Calculations on the reaction Ru(acac)3* + H* → Ru(acac)2* + Hacac* on Ru(0001) (Hacac: acetylacetone (enol), acac: acetylacetonate) with optB88-vdW//rev-vdW-DF2 (remark: this method puts whole depositions too far uphill; an adsorbed state has a lower form, perhaps behind a barrier) yield a reaction energy relative to isolated adsorbed species, without coadsorbate interactions of -1.08 eV.
With RPBE//rev-vdW-DF2, we obtain for cyclo[C(CHCH3)CHCHCHCHCH]* + O* → cyclo[C(CHCH2)CHCHCHCHCH]* + OH* on Mo(110) (remark: not checked against measurements) a reaction energy relative to isolated adsorbed species, without coadsorbate interactions of 0.51 eV.
Calculations on the reaction CH3NCH* → CH2NCH* + H* on Al/Ir-terminated IrAl(110) with r2SCAN+rVV10//rev-vdW-DF2 (remark: not checked against measurements) yield a reaction energy relative to isolated adsorbed species, without coadsorbate interactions of 0.38 eV.
Calculations on the reaction O-SiHCl2* + H → O-SiHCl* + HCl (ligand's removal by a hydrogen atom; following O-H* + SiHCl3 → O-SiHCl2* + HCl; the grafted Si is bonded to one O of the surface) on low-cristobalite SiO2(101) carrying 4.9 single (Q³) SiOH groups per 100 Å² (computational cell spanning 1.63 nm^2) with HSE06-D3(BJ)//r2SCAN+rVV10 (remark: not checked against measurements) yield a net energy change from isolated reactants to isolated products of 0.36 eV, a reaction energy ΔEr before product desorption, referenced to the separated reactants of -0.01 eV and an energy of desorption of the volatile reaction product of 0.37 eV.
With rev-vdW-DF2, we obtain for HCN* -> CH* + N* on IrSi(011) with Si termination, in the b < a < c setting (remark: not checked against measurements) a reaction energy relative to isolated adsorbed species, without coadsorbate interactions of 1.47 eV.
Calculations on Al(CH3)F2* dissociation to Al(CH3)F* + F* at the (111) surface of rhodium with rev-vdW-DF2 (remark: this method puts whole depositions too far uphill) yield a reaction energy relative to isolated adsorbed species, without coadsorbate interactions of 0.78 eV.
With r2SCAN+rVV10, we obtain for the reaction [C4H10O3P]H* + Hf(OtBu)4 → [C4H10O3P]Hf(OtBu)3* + tBuOH (Hf(OtBu)4 = tetrakis(tert-butoxo)hafnium) at a full inhibitor layer of butylphosphonic acid (bound by BuPO3H2 → PC4H10O3* + ½ H2; 5.4 per nm²), less one molecule per cell, on clean W(110) (1.48 nm² periodic slab model) (remark: not checked against measurements; a product has no bond to the surface, and might desorb; the reference layer relaxed to a lower form) an adsorbed-product state energy with respect to the isolated reactants of -0.45 eV and an E(separated products) − E(separated reactants) of 0.25 eV.
With rev-vdW-DF2, we obtain for SiI3* dissociation to SiI2* + I* at the (111) surface of copper (remark: not checked against measurements) a reaction energy relative to isolated adsorbed species, without coadsorbate interactions of -0.37 eV.